Computed values

Compound	Space group	Functional	Excess of the smallest direct bandgap over the fundamental bandgap at the DD-r2SCANH level [eV]
Rb2LiPS4	C2/c, monoclinic	DD-r2SCANH with spin-orbit coupling	0.00